r2SCAN with HSE06 band edges gives silicon-site iridium (IrSi) in sinoite (Si₂ON₂) (remark: spin-orbit coupling matters here, and is left out; less sure for a partly filled d or f shell; a charge may not be stable; the carriers may be the host's own; the host's gap may be too narrow) a transition level above valence band (+2/+1) of 0.23 eV and a transition level below conduction band (+2/+1) of 6.38 eV.
r2SCAN with HSE06 band edges + a polaron self-interaction correction gives indium-site titanium (TiIn) in ZnInGaO₄ in R3m (remark: less sure for a partly filled d or f shell; the host's gap may be too narrow; this method missed its lab check) a transition level above valence band (+1/0) of 2.82 eV and a transition level below conduction band (+1/0) of 0.20 eV.
DD-RSH-CAM predicts that interstitial cobalt (Coᵢ) in monoclinic Ga₂O₃ (remark: a lower state may be missing; less sure for a partly filled d or f shell; the host's gap may be too wide; this method missed its lab check) has a transition level above valence band (+3/+2) of 2.35 eV, a transition level below conduction band (+3/+2) of 3.39 eV, a transition level above valence band (+2/+1) of 5.14 eV and a transition level below conduction band (+2/+1) of 0.60 eV.
DFT-r2SCAN predicts that a complex of interstitial hydrogen and zirconium-site magnesium (Hᵢ–Mg(Zr)) in baddeleyite (ZrO₂) (in its lowest form at each charge) (remark: the pair may not be bound; not checked against measurements) has a transition level above valence band (-1/-3) of 3.79 eV, a pressure coefficient of the transition level's height above the valence band (-1/-3) of 22 meV/GPa and a pressure coefficient of the transition level's depth below the conduction band (-1/-3) of -21 meV/GPa.
DFT-HSE06 gives interstitial ruthenium (Ruᵢ) in anatase TiO₂ in I4₁/amd (remark: a lower state may be missing; less sure for a partly filled d or f shell; the host's gap is unsure; this method missed its lab check) a transition level above valence band (+3/+2) of 2.58 eV and a transition level below conduction band (+3/+2) of 1.11 eV.
r2SCAN with HSE06 band edges gives interstitial tantalum (Taᵢ) in FeSi-type RuSi (remark: an unsure finite-size correction; a lower state may be missing; spin-orbit coupling matters here, and is left out; less sure for a partly filled d or f shell; the guest may have taken a host atom's site; this method missed its lab check) a transition level above valence band (+1/0) of 0.66 eV and a transition level below conduction band (+1/0) of 0.08 eV.
DFT-HSE06 predicts that Hf_Mo in free-standing monolayer 2H-MoS₂ (remark: such values missed their lab check) has a transition level above valence band (+1/0) of -0.01 eV, a transition level below conduction band (+1/0) of 2.23 eV, a transition level relative to the vacuum level (+1/0) of -6.38 eV, a transition level above valence band (0/-1) of 0.90 eV, a transition level below conduction band (0/-1) of 1.33 eV and a transition level relative to the vacuum level (0/-1) of -5.48 eV.
DD-RSH-CAM gives tin-site silicon (SiSn) in cassiterite (SnO₂) (remark: the carriers may be the host's own; a charge may not be stable; the host's gap may be too wide) a transition level above valence band (+2/+1) of 1.13 eV and a transition level below conduction band (+2/+1) of 3.01 eV.
DD-RSH-CAM gives Cr on C's site in 4H-SiC in P63mc (on the 2a site with 4 Si neighbours at a mean 1.89 Å) (remark: less sure for a partly filled d or f shell; this method missed its lab check) a transition level above valence band (+3/+2) of 0.67 eV, a transition level below conduction band (+3/+2) of 2.66 eV, a transition level above valence band (+2/+1) of 1.05 eV, a transition level below conduction band (+2/+1) of 2.28 eV, a transition level above valence band (+1/0) of 2.56 eV and a transition level below conduction band (+1/0) of 0.77 eV. Experiment gives SiC (4H, P63mc) a defect level below the conduction band of 0.74 eV (for Cr, donor, deeper level).
DD-RSH-CAM predicts that interstitial magnesium (Mgᵢ) in macedonite (PbTiO₃) (remark: a lower state may be missing; this method missed its lab check) has a transition level above valence band (+2/+1) of 2.69 eV and a transition level below conduction band (+2/+1) of 1.19 eV.
r2SCAN with HSE06 band edges gives interstitial tungsten (Wᵢ) in HfZrO₄ in P1̄ (an ordered alloy) (remark: a lower state may be missing; spin-orbit coupling matters here, and is left out; less sure for a partly filled d or f shell; an unsure finite-size correction; the host's gap may be too narrow) a transition level above valence band (+6/+5) of 1.04 eV, a transition level below conduction band (+6/+5) of 4.34 eV, a transition level above valence band (+5/+4) of 1.81 eV, a transition level below conduction band (+5/+4) of 3.57 eV, a transition level above valence band (+4/+3) of 2.29 eV and a transition level below conduction band (+4/+3) of 3.09 eV.
DD-r2SCAN gives P on Si's site in α-quartz SiO2 in P3221 (net spin 0 μB at charge +1 and 1 μB at charge 0) (remark: one charge is never the lowest (negative U)) a transition level above valence band (+1/0) of 8.24 eV and a transition level below conduction band (+1/0) of 2.34 eV.